DFT results

| Compound | Case | Functional | Remark | Binding energy relative to 2 separated H interstitials 5.5 Å deep in amorphous InGa3Zn2O8 (positive for binding), with the Fermi level at the a-InGa3Zn2O8 VBM [eV] | BE (positive if bound) vs. 2 separate interstitial H 5.5 Å into a-InGa3Zn2O8, EF at the a-InGa3Zn2O8 gap centre [eV] |
|---|---|---|---|---|---|
| oxygen vacancy with 2 incorporated hydrogen atoms near the interface of amorphous Al2O3 on amorphous InGa3Zn2O8 | 2.6 Å into the a-InGa3Zn2O8 from interface 1 | DFT-HSE06 | one site in one model; includes a wider rearrangement of the stack; a lower structure may be missing; the passivant doesn't stay bonded at the defect; an unsure charge correction; its depth differs with its charge; not checked against measurements | -0.53 | -0.53 |